Calculated properties

r2SCAN+rVV10 run on C4H14Br4N2Pb (P-1), (1 1 2) slab, 2 Br termination above H7Br, from the bulk band edges finished: E_vac − E_VBM = 5.94 eV